Calculations on Ca$_{3}$ZnFe$_{12}$Ti$_{16}$O$_{48}$ (space group No. 8) with r²SCAN+U (remark: the magnetic order is undecided) yield a largest atomic moment of 3.44 μB, a magnetisation of 0.67 T and a lead of parallel spins over the best other order of 0.0 meV per magnetic atom. With r²SCAN+U, we obtain for Mn$_{2}$Ti$_{3}$SnO$_{12}$ (space group No. 65) a largest atomic moment of 2.60 μB, a magnetisation of 0.00 T and a lead of parallel spins over the best other order of -5 meV per magnetic atom. With r²SCAN, we obtain for Ba2Y2Sc6In4O3 (space group I-4m2) (remark: the magnetic order is undecided) a largest atomic moment of 0.15 μB, a magnetisation of 0.03 T, a size of the spin polarisation at Fermi level of 14 % and a lead of parallel spins over the best other order of 1 meV per magnetic atom. With r²SCAN, we obtain for VGeSi (space group P3212) (remark: the magnetic order is undecided) a largest atomic moment of 0.29 μB, a magnetisation of 0.08 T, a size of the spin polarisation at Fermi level of 25 % and a lead of parallel spins over the best other order of 3 meV per magnetic atom. Calculations on Ca$_{7}$PbCu$_{8}$O$_{16}$ (space group No. 123) with HSE06 yield a largest atomic moment of 0.65 μB and a magnetisation of 0.00 T. With r²SCAN, we obtain for W$_{2}$ReFeB$_{3}$ (space group No. 63) (remark: the magnetic order is undecided) a largest atomic moment of 1.42 μB, a magnetisation of 0.21 T, a size of the spin polarisation at Fermi level of 11 % and a lead of parallel spins over the best other order of 4 meV per magnetic atom. With r²SCAN, we obtain for Zr15O8 (space group P31m) (remark: the magnetic order is undecided) a largest atomic moment of 0.20 μB, a magnetisation of 0.03 T and a size of the spin polarisation at Fermi level of 1 %. With r²SCAN, we obtain for LaO (space group No. 164) (remark: the magnetic order is undecided) a largest atomic moment of 0.07 μB, a magnetisation of 0.01 T and a size of the spin polarisation at Fermi level of 2 %.